| compound | space group | system | method | surface energy per unit area [J/m2] |
|---|---|---|---|---|
| MgHf3B8 (magnesium hafnium boride) | No. 191 | (30-31)-oriented surface | r2SCAN | 3.07 |